Calculated properties

[r2SCAN+rVV10 with HSE06 band edges] P4/nmm PrOBr(001) on Fdd2 Sr3As4(110) (remark: 4f levels left out): valence band lineup (PrOBr measured from Sr3As4) = -3.09 eV, conduction band lineup (PrOBr measured from Sr3As4) = 1.16 eV
[r2SCAN+rVV10 with HSE06 band edges] Ti3AlC (110) contact on AlInN2 (100) [wurtzite (11-20)] (remark: this method failed a lab check: a barrier's change between two metals on one substrate): n-type Schottky barrier = 0.27 eV, p-type Schottky barrier = 2.24 eV
[r2SCAN+rVV10 with HSE06 band edges] RuSi (110)/cubic GaN (110) junction: valence band lineup (RuSi measured from GaN) = 1.91 eV, conduction band lineup (RuSi measured from GaN) = -0.40 eV
[r2SCAN+rVV10 with HSE06 band edges] Sr2ZnN2 (110)/InSe (0001) (P63/mmc) junction: valence band lineup (Sr2ZnN2 measured from InSe) = 1.00 eV, conduction band lineup (Sr2ZnN2 measured from InSe) = 1.50 eV
[r2SCAN+rVV10] I-42d ZnGeAs2(101) on I-42d ZnSnAs2(101), fit 2 (remark: not checked against measurements): valence band lineup (ZnGeAs2 measured from ZnSnAs2) = 0.00 eV, conduction band lineup (ZnGeAs2 measured from ZnSnAs2) = 0.32 eV
[r2SCAN with dielectric-dependent hybrid r2SCAN band edges] Si (001) with a LaScO3 overlayer (remark: a learned potential made the glass; this method failed its lab check): valence band lineup (Si measured from LaScO3) = 2.60 eV, barrier from the valence band of Si to the conduction band of LaScO3 = 2.94 eV; vs lab value: the interface of Si with LaScO3 (amorphous): valence band offset = 2.5 eV (Si's edge is the higher, film, internal photoemission and photoconductivity)
[r2SCAN with HSE06 band edges] LaSi2 on c-BN (110) (remark: this method failed its lab check): n-type Schottky barrier = 1.95 eV, p-type Schottky barrier = 3.83 eV
[r2SCAN+rVV10 with HSE06 band edges] Sn (101) contact on BaAl2O4 (0001) (remark: this method failed a lab check: a barrier's change between two metals on one substrate): n-type Schottky barrier = 1.07 eV, p-type Schottky barrier = 4.56 eV
[r2SCAN meta-GGA] substitutional Sb on the Si site at the C49-TiSi2(010)/Si(001) interface, 2D concentration of 1.69×10¹⁴ atoms per cm² (remark: the contact is strongly strained; a lone dopant may differ; an idealized interface; this method failed its lab check): total energy with the impurity replacing Si in the interior of Si minus that with it at the main interface site = 1.11 eV, E(Si site, 6th atomic layer of Si) − E(main interface site) = 0.94 eV, energy for Si-site substitution in the third atomic layer of Si with respect to the main interfacial site = 0.60 eV, site energy w.r.t. the main interface site (substitutional, 1st Si atomic layer) = 0.16 eV, dopant energy at an Si lattice site in layer 1 of C49-TiSi2, with the main interface site as zero = 0.00 eV, substitutional impurity energy on the Si site in bulk C49-TiSi2, relative to the main interface site = 2.02 eV
[r2SCAN+rVV10] film of BaMoO3 (110) on InGaP2 (100) [zincblende (110)]: shortest interatomic distance across the interface = 1.96 angstrom, interface dipole (ID) = -1.24 eV
[r2SCAN+rVV10] film of CaSb2O6 (10-12) on Rb2S3 (010): work of separation per unit area = 0.69 J/m2, shortest interatomic distance across the interface = 2.56 angstrom, interface dipole (ID) = 1.91 eV
[HSE06 hybrid DFT] W_Ni at the NiSi0.5Ge0.5(10-1)/Si0.5Ge0.5(111) interface, 2D concentration of 1.88×10¹⁴ atoms per cm² (remark: a nearly equal site gives another shift; an idealized interface; the same calculation in r2SCAN failed its lab check): dopant energy at the interface relative to that in bulk NiSi0.5Ge0.5 = -0.95 eV, electron Schottky barrier height shift, doped minus undoped = 0.07 eV
[r2SCAN+rVV10 with HSE06 band edges] TaBO4 (100)/Rb2Te (110) junction: valence band lineup (TaBO4 measured from Rb2Te) = -2.39 eV, conduction band lineup (TaBO4 measured from Rb2Te) = 0.39 eV
[r2SCAN+rVV10 with HSE06 band edges] RuAl(110) on ZrO2(001) (tetragonal zirconia structure): n-type Schottky barrier = 1.40 eV
[r2SCAN+rVV10] film of Cr2AlC (0001) on CeO2 (111) (remark: this method failed a lab check: work of separation): work of separation per unit area = 2.83 J/m2
[r2SCAN+rVV10] film of GeS2 (001) on Ag2BaSnS4 (010): work of separation per unit area = 0.23 J/m2, shortest interatomic distance across the interface = 3.22 angstrom, interface dipole (ID) = -0.18 eV